[HSE06 on r2SCAN geometries] amorphous gallium-zinc oxide (5:1 Ga:Zn), Ga atom (neighbours O at 1.88, 1.92, 2.00, 2.01 and 2.03 Å; nearest metal Ga at 2.85 Å; 4.36 Å from the defect) at an O vacancy holding two H (charge +1; as H2; the missing O was bonded to 3 Ga; nearest metals Ga at 1.7 Å, Ga at 2.6 Å, Ga at 2.8 Å, Ga at 2.9 Å and Ga at 3.4 Å) (remark: a learned potential made the glass; this form is never the stable one in HSE06): atomic s spin population ρs in the PAW sphere = 0.004 electrons, p component of the local spin magnetization in the PAW sphere = 0.003 electrons, l = 2 spin population in the atom's PAW augmentation sphere = 0.001 electrons
[HSE06 on r2SCAN geometries] amorphous In-Ga-Zn oxide (In:Ga:Zn = 1:3:6), H atom (neighbours Ga at 1.77 Å (which has 3 O), Zn at 1.86 Å (3 O), Zn at 2.02 Å (3 O); nearest O at 2.70 and 2.73 Å) at an O vacancy holding one H (charge 0; as H on metal; the missing O was bonded to 1 Ga and 3 Zn; nearest metals Ga at 1.8 Å, Zn at 1.9 Å, Zn at 2.2 Å, Zn at 2.7 Å and Zn at 3.3 Å) (remark: a learned potential made the glass; this form is never the stable one in HSE06): atomic s spin population ρs in the PAW sphere = 0.001 electrons
[LAK on r2SCAN geometries] amorphous mixed oxide of indium, gallium and zinc in the atomic proportions 1:3:2, Ga atom (neighbours O at 1.80, 1.83 and 1.89 Å; nearest metal Ga at 3.17 Å; 1.89 Å from the defect) with the most spin in its sphere at an O vacancy (charge +1; the missing O was bonded to 2 Ga and 1 Zn; nearest metals Ga at 1.9 Å, Zn at 2.0 Å, Ga at 2.2 Å, Ga at 3.7 Å and Zn at 3.9 Å) (remark: a learned potential made the glass; this form is never the stable one in HSE06): atomic s spin population ρs in the PAW sphere = 0.043 electrons, p component of the local spin magnetization in the PAW sphere = 0.066 electrons, l = 2 spin population in the atom's PAW augmentation sphere = 0.008 electrons
[LAK on r2SCAN geometries] a-InGaZnO4 (low density, 5.53 g/cc), In atom (neighbours O at 2.05, 2.06, 2.19, 2.26, 2.30 and 2.52 Å; nearest metal In at 3.10 Å; 4.59 Å from the defect) at an O vacancy (charge +1; the missing O was bonded to 2 In and 1 Ga; nearest metals In at 1.9 Å, In at 2.2 Å, Ga at 2.9 Å, Ga at 3.2 Å and Zn at 3.2 Å) (remark: a learned potential made the glass; this form is never the stable one in HSE06): atomic s spin population ρs in the PAW sphere = 0.001 electrons, p component of the local spin magnetization in the PAW sphere = 0.000 electrons, l = 2 spin population in the atom's PAW augmentation sphere = 0.000 electrons
[HSE06 on r2SCAN geometries] amorphous gallium-zinc oxide (1:5 Ga:Zn), Zn atom (neighbours O at 1.97, 1.98, 1.98 and 2.00 Å; nearest metal Zn at 2.79 Å; 3.03 Å from the defect) at interstitial H (charge 0; as H on metal; nearest metals Zn at 1.7 Å, Zn at 1.7 Å, Ga at 2.9 Å, Zn at 3.0 Å and Zn at 3.1 Å) (remark: a learned potential made the glass; the structure isn't a minimum in HSE06; this form is never the stable one in HSE06): atomic s spin population ρs in the PAW sphere = -0.002 electrons, p component of the local spin magnetization in the PAW sphere = -0.001 electrons, l = 2 spin population in the atom's PAW augmentation sphere = 0.004 electrons
[r²SCAN] Ga2O3 with an amorphous structure, H atom (neighbours Ga at 1.58 Å (which has 2 O); nearest O at 2.26 and 2.66 Å) at an O vacancy holding one H (charge 0; as H on metal; the missing O was bonded to 2 Ga; nearest metals Ga at 1.2 Å, Ga at 2.2 Å, Ga at 3.2 Å, Ga at 3.5 Å and Ga at 3.5 Å) (remark: a learned potential made the glass; this form is never the stable one in HSE06): atomic s spin population ρs in the PAW sphere = 0.078 electrons
[HSE06 on r2SCAN geometries] amorphous mixed oxide of indium, gallium and zinc in the atomic proportions 2:1:2, O atom (neighbours Ga at 1.83 Å (which has 3 O), In at 2.22 Å (5 O), In at 2.37 Å (6 O), In at 2.46 Å (6 O); 3.32 Å from the defect) at an O vacancy (charge +1; the missing O was bonded to 1 In and 2 Ga; nearest metals Ga at 1.7 Å, Ga at 1.9 Å, In at 2.6 Å, Ga at 3.1 Å and Zn at 3.4 Å) (remark: a learned potential made the glass; this form is never the stable one in HSE06): atomic s spin population ρs in the PAW sphere = 0.005 electrons, p component of the local spin magnetization in the PAW sphere = 0.060 electrons
[LAK on r2SCAN geometries] amorphous mixed oxide of indium, gallium and zinc in the atomic proportions 4:1:1, O atom (neighbours Zn at 1.94 Å (which has 4 O), Zn at 1.95 Å (4 O), In at 2.10 Å (5 O), In at 2.38 Å (6 O); 2.38 Å from the defect) at interstitial H (charge 0; as H on metal; nearest metals Zn at 2.0 Å, In at 2.2 Å, Zn at 2.6 Å, In at 2.8 Å and In at 3.1 Å) (remark: a learned potential made the glass; the structure isn't a minimum in HSE06; this form is never the stable one in HSE06): atomic s spin population ρs in the PAW sphere = 0.003 electrons, p component of the local spin magnetization in the PAW sphere = 0.105 electrons
[r²SCAN] amorphous In-Ga-Zn oxide (In:Ga:Zn = 1:1:4), In atom (neighbours O at 2.08, 2.11, 2.12, 2.14 and 2.18 Å; nearest metal Zn at 3.01 Å; 4.72 Å from the defect) at an O vacancy (charge +1; the missing O was bonded to 4 Zn; nearest metals Zn at 1.9 Å, Zn at 1.9 Å, Zn at 2.7 Å, Zn at 2.7 Å and Zn at 3.4 Å) (remark: a learned potential made the glass; it may ionize in a larger cell; this form is never the stable one in HSE06): atomic s spin population ρs in the PAW sphere = 0.002 electrons, p component of the local spin magnetization in the PAW sphere = 0.000 electrons, l = 2 spin population in the atom's PAW augmentation sphere = 0.001 electrons
[HSE06 on r2SCAN geometries] amorphous mixed oxide of indium, gallium and zinc in the atomic proportions 1:2:1, In atom (neighbours O at 2.11, 2.15, 2.19, 2.23, 2.25 and 2.49 Å; nearest metal Ga at 3.20 Å; 4.5 Å from the defect) at an O vacancy holding one H (charge 0; as H on metal; the missing O was bonded to 1 In, 1 Ga and 1 Zn; nearest metals Ga at 1.8 Å, In at 2.1 Å, Zn at 2.5 Å, Ga at 2.9 Å and Zn at 3.1 Å) (remark: a learned potential made the glass; it may ionize in a larger cell; this form is never the stable one in HSE06): atomic s spin population ρs in the PAW sphere = 0.007 electrons, p component of the local spin magnetization in the PAW sphere = 0.003 electrons, l = 2 spin population in the atom's PAW augmentation sphere = 0.001 electrons
[LAK on r2SCAN geometries] amorphous indium-zinc oxide (1:3 In:Zn), Zn atom (neighbours O at 1.91, 1.94 and 1.96 Å; nearest metal Zn at 2.97 Å; 2.37 Å from the defect) at an O vacancy (charge +1; the missing O was bonded to 4 Zn; nearest metals Zn at 1.9 Å, Zn at 2.1 Å, Zn at 2.3 Å, Zn at 2.4 Å and Zn at 3.4 Å) (remark: a learned potential made the glass; the structure isn't a minimum in HSE06; it may ionize in a larger cell; this form is never the stable one in HSE06): atomic s spin population ρs in the PAW sphere = 0.003 electrons, p component of the local spin magnetization in the PAW sphere = 0.005 electrons, l = 2 spin population in the atom's PAW augmentation sphere = 0.009 electrons
[LAK on r2SCAN geometries] amorphous In-Ga-Zn oxide (In:Ga:Zn = 1:1:2), In atom (neighbours O at 2.07, 2.12, 2.12, 2.18 and 2.18 Å; nearest metal Zn at 2.91 Å; 4.66 Å from the defect) at an O vacancy holding one H (charge 0; as H on metal; the missing O was bonded to 1 Ga and 3 Zn; nearest metals Zn at 1.8 Å, Ga at 1.8 Å, Zn at 2.9 Å, Zn at 3.4 Å and Zn at 3.4 Å) (remark: a learned potential made the glass; this form is never the stable one in HSE06): atomic s spin population ρs in the PAW sphere = 0.001 electrons, p component of the local spin magnetization in the PAW sphere = 0.002 electrons, l = 2 spin population in the atom's PAW augmentation sphere = 0.001 electrons
[LAK on r2SCAN geometries] amorphous gallium-zinc oxide (1:1 Ga:Zn), Zn atom (neighbours O at 1.94, 1.98, 2.06 and 2.10 Å; nearest metal Zn at 2.60 Å; 4.74 Å from the defect) at an O vacancy (charge +1; the missing O was bonded to 1 Ga and 2 Zn; nearest metals Ga at 1.8 Å, Zn at 2.1 Å, Zn at 2.2 Å, Ga at 2.9 Å and Ga at 3.3 Å) (remark: a learned potential made the glass; this form is never the stable one in HSE06): atomic s spin population ρs in the PAW sphere = 0.002 electrons, p component of the local spin magnetization in the PAW sphere = 0.001 electrons, l = 2 spin population in the atom's PAW augmentation sphere = 0.001 electrons
[HSE06 on r2SCAN geometries] amorphous mixed oxide of indium, gallium and zinc in the atomic proportions 3:1:1, In atom (neighbours O at 2.09, 2.11, 2.13 and 2.13 Å; nearest metal Ga at 3.39 Å; 2.12 Å from the defect) at an O vacancy (charge +1; the missing O was bonded to 3 In; nearest metals In at 2.1 Å, In at 2.1 Å, In at 2.1 Å, Ga at 3.5 Å and In at 3.8 Å) (remark: a learned potential made the glass; this form is never the stable one in HSE06): atomic s spin population ρs in the PAW sphere = 0.020 electrons, p component of the local spin magnetization in the PAW sphere = 0.018 electrons, l = 2 spin population in the atom's PAW augmentation sphere = 0.008 electrons
[r²SCAN] amorphous In-Ga oxide (In:Ga = 1:2), H atom (neighbours Ga at 1.79 Å (which has 3 O), Ga at 2.16 Å (4 O); nearest O at 2.32 and 2.51 Å; H at 0.910 Å) at an O vacancy holding two H (charge +1; as H2; the missing O was bonded to 4 Ga; nearest metals Ga at 1.9 Å, Ga at 2.2 Å, Ga at 2.3 Å, Ga at 2.3 Å and Ga at 3.3 Å) (remark: a learned potential made the glass; this form is never the stable one in HSE06): atomic s spin population ρs in the PAW sphere = 0.030 electrons
[r²SCAN] amorphous gallium-zinc oxide (1:2 Ga:Zn), Ga atom (neighbours O at 1.85, 1.85, 1.85 and 1.87 Å; nearest metal Ga at 2.73 Å; 4.3 Å from the defect) at an O vacancy (charge +1; the missing O was bonded to 1 Ga and 3 Zn; nearest metals Ga at 2.0 Å, Zn at 2.2 Å, Zn at 2.3 Å, Zn at 2.7 Å and Zn at 3.3 Å) (remark: a learned potential made the glass; this form is never the stable one in HSE06): atomic s spin population ρs in the PAW sphere = 0.003 electrons, p component of the local spin magnetization in the PAW sphere = -0.001 electrons, l = 2 spin population in the atom's PAW augmentation sphere = 0.002 electrons
[HSE06 on r2SCAN geometries] In2O3 with an amorphous structure, In atom (neighbours O at 2.09, 2.11, 2.16, 2.17 and 2.24 Å; nearest metal In at 3.06 Å; 2.25 Å from the defect) at an O vacancy (charge +1; the missing O was bonded to 4 In; nearest metals In at 2.0 Å, In at 2.3 Å, In at 2.4 Å, In at 2.8 Å and In at 4.0 Å) (remark: a learned potential made the glass; it may ionize in a larger cell; this form is never the stable one in HSE06): atomic s spin population ρs in the PAW sphere = 0.012 electrons, p component of the local spin magnetization in the PAW sphere = 0.015 electrons, l = 2 spin population in the atom's PAW augmentation sphere = 0.010 electrons
[HSE06 on r2SCAN geometries] amorphous indium-zinc oxide (1:2 In:Zn), Zn atom (neighbours O at 1.93, 1.96 and 2.00 Å; nearest metal Zn at 2.86 Å; 1.95 Å from the defect) at an O vacancy holding one H (charge 0; as H on metal; the missing O was bonded to 1 In and 3 Zn; nearest metals In at 1.9 Å, Zn at 1.9 Å, In at 2.4 Å, In at 2.6 Å and Zn at 3.2 Å) (remark: a learned potential made the glass; it may ionize in a larger cell; this form is never the stable one in HSE06): atomic s spin population ρs in the PAW sphere = 0.047 electrons, p component of the local spin magnetization in the PAW sphere = 0.042 electrons, l = 2 spin population in the atom's PAW augmentation sphere = 0.002 electrons
[HSE06 on r2SCAN geometries] amorphous mixed oxide of indium, gallium and zinc in the atomic proportions 3:1:2, Zn atom (neighbours O at 1.93, 1.99, 2.02 and 2.10 Å; H at 1.90 Å; nearest metal Zn at 2.89 Å; 1.9 Å from the defect) at interstitial H (charge 0; as H on metal; nearest metals Zn at 1.7 Å, Zn at 1.9 Å, In at 2.7 Å, Ga at 3.1 Å and In at 3.3 Å) (remark: a learned potential made the glass; the structure isn't a minimum in HSE06; this form is never the stable one in HSE06): atomic s spin population ρs in the PAW sphere = -0.009 electrons, p component of the local spin magnetization in the PAW sphere = 0.001 electrons, l = 2 spin population in the atom's PAW augmentation sphere = 0.033 electrons
[HSE06 on r2SCAN geometries] amorphous gallium-zinc oxide (2:1 Ga:Zn), O atom (neighbours Ga at 1.96 Å (which has 4 O), Ga at 2.00 Å (3 O), Ga at 2.11 Å (4 O), Ga at 2.14 Å (5 O); 3.16 Å from the defect) at an O vacancy holding one H (charge 0; as H on metal; the missing O was bonded to 2 Ga and 2 Zn; nearest metals Zn at 1.7 Å, Ga at 2.1 Å, Zn at 2.4 Å, Ga at 2.5 Å and Ga at 3.5 Å) (remark: a learned potential made the glass; this form is never the stable one in HSE06): atomic s spin population ρs in the PAW sphere = 0.017 electrons, p component of the local spin magnetization in the PAW sphere = 0.082 electrons
[HSE06 on r2SCAN geometries] amorphous In-Ga oxide (In:Ga = 1:5), O atom (neighbours Ga at 1.86 Å (which has 3 O), Ga at 1.90 Å (4 O), Ga at 1.92 Å (4 O); 2.14 Å from the defect) at an O vacancy (charge +1; the missing O was bonded to 1 In and 2 Ga; nearest metals Ga at 1.7 Å, In at 1.9 Å, Ga at 2.3 Å, Ga at 3.2 Å and Ga at 3.4 Å) (remark: a learned potential made the glass; this form is never the stable one in HSE06): atomic s spin population ρs in the PAW sphere = 0.008 electrons, p component of the local spin magnetization in the PAW sphere = 0.054 electrons
[HSE06 on r2SCAN geometries] amorphous indium-zinc oxide (2:1 In:Zn), In atom (neighbours O at 2.07, 2.10, 2.11 and 2.33 Å; nearest metal In at 3.09 Å; 2.16 Å from the defect) at an O vacancy holding one H (charge 0; as H on metal; the missing O was bonded to 4 In; nearest metals In at 2.0 Å, In at 2.2 Å, In at 2.2 Å, In at 2.7 Å and Zn at 3.6 Å) (remark: a learned potential made the glass; it may ionize in a larger cell; this form is never the stable one in HSE06): atomic s spin population ρs in the PAW sphere = 0.046 electrons, p component of the local spin magnetization in the PAW sphere = 0.036 electrons, l = 2 spin population in the atom's PAW augmentation sphere = 0.008 electrons
[LAK on r2SCAN geometries] amorphous indium-zinc oxide (1:1 In:Zn), Zn atom (neighbours O at 1.95, 1.97, 1.97 and 2.21 Å; H at 1.83 Å; nearest metal Zn at 2.83 Å; 1.83 Å from the defect) at interstitial H (charge 0; as H on metal; nearest metals Zn at 1.8 Å, Zn at 1.8 Å, In at 2.9 Å, In at 3.0 Å and Zn at 3.2 Å) (remark: a learned potential made the glass; the structure isn't a minimum in HSE06; this form is never the stable one in HSE06): atomic s spin population ρs in the PAW sphere = -0.009 electrons, p component of the local spin magnetization in the PAW sphere = 0.003 electrons, l = 2 spin population in the atom's PAW augmentation sphere = 0.055 electrons
[LAK on r2SCAN geometries] amorphous In-Ga-Zn oxide (In:Ga:Zn = 2:1:1), In atom (neighbours O at 2.06, 2.09, 2.15, 2.22 and 2.57 Å; nearest metal Ga at 3.23 Å; 4.42 Å from the defect) at an O vacancy (charge +1; the missing O was bonded to 3 In and 1 Zn; nearest metals In at 2.0 Å, Zn at 2.1 Å, In at 2.3 Å, In at 2.3 Å and In at 3.7 Å) (remark: a learned potential made the glass; it may ionize in a larger cell; this form is never the stable one in HSE06): atomic s spin population ρs in the PAW sphere = 0.011 electrons, p component of the local spin magnetization in the PAW sphere = 0.006 electrons, l = 2 spin population in the atom's PAW augmentation sphere = 0.000 electrons
[HSE06 on r2SCAN geometries] amorphous In-Ga oxide (In:Ga = 2:1), O atom (neighbours In at 2.08 Å (which has 4 O), In at 2.09 Å (6 O), Ga at 2.21 Å (6 O), In at 2.60 Å (7 O); 3.53 Å from the defect) at an O vacancy (charge +1; the missing O was bonded to 2 In and 2 Ga; nearest metals In at 1.8 Å, Ga at 2.0 Å, In at 2.3 Å, Ga at 2.8 Å and Ga at 3.4 Å) (remark: a learned potential made the glass; it may ionize in a larger cell; this form is never the stable one in HSE06): atomic s spin population ρs in the PAW sphere = 0.003 electrons, p component of the local spin magnetization in the PAW sphere = 0.042 electrons
[HSE06 on r2SCAN geometries] amorphous mixed oxide of indium, gallium and zinc in the atomic proportions 2:3:1, Ga atom (neighbours O at 1.84, 1.85, 1.89 and 1.92 Å; nearest metal Zn at 3.03 Å; 4.39 Å from the defect) at an O vacancy (charge +1; the missing O was bonded to 1 In and 2 Ga; nearest metals Ga at 1.8 Å, Ga at 2.0 Å, In at 2.3 Å, Ga at 3.4 Å and Zn at 3.6 Å) (remark: a learned potential made the glass; this form is never the stable one in HSE06): atomic s spin population ρs in the PAW sphere = 0.004 electrons, p component of the local spin magnetization in the PAW sphere = 0.003 electrons, l = 2 spin population in the atom's PAW augmentation sphere = 0.001 electrons